crystal	space group	theory	remark	energy of mixing from BaCaAg2As2 and BaCaAg2P2 in the P-3m1 structure [meV/atom]
BaCaAg2AsP	C2/m	optB86b-vdW	doubtful: it includes the strain energy of another functional's geometry	1.925
ordered Ba0.5Ca0.5AgAs0.75P0.25	Cm	optB88-vdW	doubtful: it includes the strain energy of another functional's geometry	2.345